PBEsol predicts that TaCo5 [Cmmm] (spins alternating (100) planes) has a magnetic moment per atom of 0.0 μB per atom.

r2SCAN predicts that monoclinic In2Cu4Au3 [No. 12] has a N(E) within ~0.2 eV of EF of 0.276 states/eV per atom.

MACE-MPA-0+D3(BJ) (machine-learned potential) gives monoclinic In6NP3As2 [No. 6] a lowest Γ-point phonon frequency excluding acoustic modes (imaginary reported as negative) of 44.93 1/cm.

r2SCAN predicts that tetragonal ordered Ge0.875Si0.125 [No. 115] (uniaxially strained by +1% along [100]) has a lattice parameter c of 11.20 angstrom, a volumetric mass density of 4.942 g/cm3, an average nearest-neighbor distance of 2.438 angstrom, a shortest Si–neighbor distance in the first coordination shell of 2.415 angstrom, a longest Si–neighbour distance in the first coordination sphere of 2.424 angstrom and a mean transverse strain ε_trans of -0.204 %.

HSE06 gives Hg2GeSiP4 [I-4] a computed electronic band gap of 1.5 eV.

RPA@r2SCAN gives cubic Fe2HfGe [No. 225] a formation energy of -0.3 eV/atom.

HSE06 predicts that orthorhombic Mg2BeSeTe2 [No. 44] (+2.4% (010) biaxial strain) has a V/N of 28 A^3/atom.

r2SCAN gives tetragonal CuMg4O5 [No. 87] a N(E) within ~0.2 eV of EF of 0.284 states/eV per atom, a spin polarization near the Fermi level of -99.99 % and a maximum site-projected spin moment of 0.633 μB.